crystal	case	functional	remark	result
α-cristobalite SiO2(101) with 4.9 single silanols per nm²	O atom (in Cl2HOSi; bonded to H and Si; accepting an H bond from O, donating an H bond to O) of the adsorbed product of the step O-SiCl3* + H2O → O-SiCl2(OH)* + HCl (earlier: SiCl4 binds at O-H and loses Cl as HCl), coverage 0.61 per nm²	r2SCAN+rVV10	the product may have lower forms	bond length O-H 0.98 Å; bond length O-Si 1.62 Å; hydrogen-bond length from H to its acceptor (accepted from O) 1.91 Å; hydrogen-bond length from H to its acceptor (donated to O) 1.86 Å; height above the adsorbate-free surface's top heavy atom 1.3 Å
amorphous Al2O3 with 7.2 OH per nm²	surface O atom (bonded to H and Al, and to B of the adsorbate; 0.1 Å below the adsorbate-free surface's top heavy atom) beside intact adsorbed BCl3, coverage 0.90 per nm²	r2SCAN+rVV10	one small patch, and a learned potential made the glass; the surface is metastable, as it has a lower form; a bond of the surface opens	bond length O-H 0.97 Å; bond length O-Al 1.86 Å; bond length O-B (to the adsorbate) 1.49 Å